Simulation summary

At the vdW-DF3-opt2 level, W18CS35 in P3m1, trigonal shows a density of 7.67 g/cm³ and an energy above competing phases of 47 meV/atom.

At the r2SCAN level, Ir2SnAs4Te in Pnnm shows a shear modulus of 75 GPa and a Young's modulus of 187 GPa.